Calculations on a 2D sheet of CuO$_2$Sn (space group P4mm) (1 layer) with PBE+D3(BJ) (remark: doubtful) yield a density of states within about 0.2 eV of the Fermi level of 0.237 states/eV per atom.
Calculations on neutral interstitial H in NTi (32-atom cell, Ti-rich) with DFT-PBEsol yield a formation energy of 2.28 eV.
Calculations on a 2D sheet of beta-ClNZr (1 layer) with DFT-r2SCAN yield a hole mass (harmonic mean over directions) of 2.172 m_e.
Calculations on MoReS$_4$ (space group Pmma) with PBE+D3(BJ) yield a volume of 17.0 Å³ per atom.